crystal	space group	functional	theoretical band-gap energy [eV]
CrIn₂N₃	C2/m	DFT-HSE06	1.8